Calculated properties

| Compound | Space group | System | Method | Remark | Result |
|---|---|---|---|---|---|
| Fe$_{2}$NiPb intermetallic | F$\bar{4}$3m | - | optB88-vdW | - | magnetization M 1.31 Bohr magnetons per atom |
| strontium copper germanide SrCuGe | P6$_{3}$/mmc | under biaxial strain of +0.8% in the (11$\bar{2}$0) plane | DFT (PBEsol) | - | electronic density of states near the Fermi level (within about 0.2 eV) 0.775 states/eV per atom; strain energy per atom 0.699 meV per atom; average in-plane stress (σ$_{xx}$ + σ$_{yy}$)/2 (tensile > 0) 0.703 GPa |
| Tl$_{2}$ZrCl$_{4}$I$_{2}$ | C2/m | - | HSE06 hybrid DFT | - | calculated E$_{g}$ 3.35 eV |
| barium iridium hydride Ba$_{2}$IrH$_{5}$ | I4mm | - | HSE06 hybrid DFT | without LO-TO splitting | highest optical phonon frequency at Γ 1964 1/cm |
| Ta$_{2}$MnFeRu$_{4}$ intermetallic | I4/mmm | - | r2SCAN meta-GGA | - | E$_{f}$ -0.33 eV per atom |
| Pt$_{4}$Pd$_{3}$In intermetallic | I4/mmm | - | r2SCAN meta-GGA | - | volume per atom 15.6 A^3/atom |
| CaAl$_{2}$Cu$_{4}$ intermetallic | I4/mmm | - | r2SCAN meta-GGA | - | volume per atom 14.9 A^3/atom |
| potassium yttrium telluride KYTe$_{2}$ | R$\bar{3}$m | - | HSE06 hybrid DFT | - | calculated E$_{g}$ 2.02 eV |
| ordered ZnS$_{0.2}$Se$_{0.8}$ | R3m | under biaxial strain of -1.2% in the (11$\bar{2}$0) plane | r2SCAN meta-GGA | - | lowest zone-center optical phonon frequency (negative if imaginary) 38.75 1/cm |
| Mg2Cd3Se3Te2 | R3m | -1.2% uniaxial strain along [0001] | DFT (PBEsol) | - | lowest zone-center optical phonon frequency (negative if imaginary) 21.71 1/cm |
| Hf$_{2}$ZrTi$_{6}$CN$_{2}$ | Cm | - | r2SCAN meta-GGA | - | calculated density 7.072 g/cm3; mean nearest-neighbor separation 2.121 Å; unit cell dimension a 7.674 Å; unit-cell parameter b 8.552 Å; c-axis length 5.560 Å; interaxial angle β in the conventional cell 93.61 deg |
| Cs2CaH2F2 | I4/mmm | - | HSE06 hybrid DFT | - | calculated minimum direct band gap 4.548 eV; hole conductivity effective mass (directional harmonic mean) 1.304 mₑ; shear modulus (VRH average) 13.73 GPa; E$_{VRH}$ 34.32 GPa; C11 60.20 GPa; C12 15.90 GPa |